Calculated properties

When intermetallic TaWAu [P4/nmm, No. 129] is calculated with SCAN+rVV10 (remark: doubtful: it includes the strain energy of another functional's geometry), the E_form is -0.11 eV atom⁻¹.
When Nb8Ir [Fmmm] is calculated with DFT-PBEsol, the E_form is -0.19 eV atom⁻¹.
We ran MACE-MPA-0 (machine-learned potential) on intermetallic Ru3Rh2CoAl6 [Immm, No. 71] and found that its E_form is -0.83 eV atom⁻¹.
When intermetallic YNbSn [P4/nmm, No. 129] is calculated with DFT-PBEsol, the E_form is -0.51 eV atom⁻¹.
When Pd2Pt2SiGe [Imma] is calculated with DFT (LDA) (remark: doubtful: it includes the strain energy of another functional's geometry), the E_form is -0.56 eV atom⁻¹.
We ran DFT (r2SCAN) on TaW8 [I4/mmm] and found that its E_form is -0.05 eV atom⁻¹.
When BaNi2Si (barium nickel silicide) [P6_3/mmc, No. 194] is calculated with DFT-PBEsol, the E_form is -0.46 eV atom⁻¹.
When ScAsS4 [P-1] is calculated with PET-OMAD-S+D3(BJ) (machine-learned potential), the E_form is -0.88 eV atom⁻¹.
When YAg2In [Fm-3m] is calculated with DFT (LDA) (remark: doubtful: it includes the strain energy of another functional's geometry), the E_form is -0.45 eV atom⁻¹.
We ran hybrid DFT (HSE06) on intermetallic Fe3PtPd2 [Pmmm, No. 47] (remark: doubtful: it includes the strain energy of another functional's geometry) and found that its E_form is -0.38 eV atom⁻¹.
When SiSbSe3 [R-3, No. 148] is calculated with PET-OMat-S+D3(BJ) (machine-learned potential), the E_form is -0.33 eV atom⁻¹.
When Sr5Ca2 [C2/c] is calculated with DFT-PBEsol, the E_form is 0.02 eV atom⁻¹.